## Zr-Ag compound ZrAg (Pm3̄m)
DFT (LDA) results
formation energy: -0.03 eV per atom